When Ru3Al2Si (space group Cmmm, orthorhombic) is calculated with r²SCAN, the elastic constant (C11) is 414 GPa, the elastic constant (C12) is 147 GPa, the elastic constant (C13) is 156 GPa, the elastic constant (C22) is 424 GPa, the elastic constant (C23) is 159 GPa and the elastic constant (C33) is 417 GPa.
We ran r²SCAN on Y3InS6 (space group Pnnm, orthorhombic) and found that its elastic constant (C11) is 125 GPa, its elastic constant (C12) is 69.2 GPa, its elastic constant (C13) is 48.7 GPa, its elastic constant (C22) is 148 GPa, its elastic constant (C23) is 51.1 GPa and its elastic constant (C33) is 157 GPa.
We ran r²SCAN on Hf3Ru3Ge2Si (space group P-62m) and found that its elastic constant (C11) is 352 GPa, its elastic constant (C12) is 134 GPa, its elastic constant (C13) is 144 GPa, its elastic constant (C33) is 307 GPa and its elastic constant (C44) is 121 GPa.
When EuGa2Te4 (space group Cccm, orthorhombic) is calculated with r2SCAN+rVV10, the elastic constant (C44) is 11.2 GPa, the elastic constant (C55) is 19.7 GPa and the elastic constant (C66) is 23.8 GPa.
We ran r2SCAN+U on Ba2LaCu2CoO7 (space group Pmmm, orthorhombic) and found that its elastic constant (C11) is 225 GPa, its elastic constant (C12) is 108 GPa, its elastic constant (C13) is 67.6 GPa, its elastic constant (C22) is 246 GPa, its elastic constant (C23) is 70.4 GPa and its elastic constant (C33) is 157 GPa.
We ran r2SCAN+rVV10 on IrBr3 (space group C2/m, monoclinic) and found that its elastic constant (C44) is 7.2 GPa, its elastic constant (C55) is 7.5 GPa, its elastic constant (C66) is 24.1 GPa, its elastic constant (C15) is 0.0 GPa, its elastic constant (C25) is -0.9 GPa and its elastic constant (C35) is -0.5 GPa.
We ran r²SCAN on In4GaSn5 (space group Cmmm, orthorhombic) and found that its elastic constant (C11) is 51.2 GPa, its elastic constant (C12) is 49.3 GPa, its elastic constant (C13) is 44.9 GPa, its elastic constant (C22) is 49.9 GPa, its elastic constant (C23) is 44.5 GPa and its elastic constant (C33) is 47.5 GPa.
We ran r²SCAN on Rh5Ge7 (space group I4mm, tetragonal) and found that its elastic constant (C11) is 239 GPa, its elastic constant (C12) is 130 GPa, its elastic constant (C13) is 114 GPa, its elastic constant (C33) is 236 GPa, its elastic constant (C44) is 51.9 GPa and its elastic constant (C66) is 93.8 GPa.